Mg2(Se2O5)(SeO3) [P-1] was studied in r2SCAN meta-GGA, where its electron effective mass equals 5.00 m_e.
Li5US5 [C2/m] was studied in r2SCAN meta-GGA, where its electron effective mass equals 7.90 m_e.